Simulation summary

| Compound | Space group | Case | Functional | Remark | ¹⁷O A_iso [MHz] | Uniaxial hyperfine constant b of the oxygen-17 nucleus (A∥ = a + 2b) [MHz] | Oxygen-17 quadrupole coupling constant (QCC) [MHz] | Spin-up minus spin-down electron count in the atom's Voronoi cell [electrons] |
|---|---|---|---|---|---|---|---|---|
| alpha-aluminum(III) oxide | R-3c | substitutional Zr on the Al site adjacent to substitutional Cl on the O site, charge 0, spin 1, about C1 symmetry, nucleus: O with 3 Al at 1.79 to 1.90 Å and 1 Zr at 2.11 Å, 2.11 Å from the atom with the most spin | DD-PBE0 on HSE06 geometries | the ground state is unsure | 0.10 | -2.84 | 2.31 | 0.088 |
| ordered Hf₀.₅Zr₀.₅O₂ | Pc | H interstitial adjacent to substitutional Si on the Hf site, polar orthorhombic phase, Hf and Zr in alternate (001) planes, charge 0, spin 1/2, about C1 symmetry, nucleus: O with 1 Si at 1.66 Å and 2 Zr at 2.10 to 2.28 Å, 1.66 Å from the atom with the most spin | PBEsol on HSE06 geometries | this charge is never the stable one | -35.1 | -8.75 | -3.10 | 0.054 |